We ran PBE+D3(BJ) on Ga2SeS (#8) and found that its calculated bandgap energy is 1.14 eV.

We ran PET-OMAD-S (machine-learned potential) on ZrSi5N8 (I-4) and found that its second-order elastic constant C11 is 215.7 GPa, its second-order elastic constant C12 is 307.3 GPa, its second-order elastic constant C13 is 179.1 GPa, its second-order elastic constant C33 is 256.9 GPa and its second-order elastic constant C44 is 109.5 GPa.